Calculated properties

1. Si(100)-(2×1), with one Cl on each dimer atom, etch step (*O)(*Si)(*SiCl)SiCl + HCl(g) → (*O)(*SiCl)SiCl2 + *SiH (HCl breaking the Si-Si back bond; O inserted in one of its back bonds), 1.18 nm² cell: RPBE//r2SCAN+rVV10 (remark: not checked against measurements) adsorption energy before reaction (negative if bound) 0.06 eV, reaction energy (from the separated reactants to the product) 0.24 eV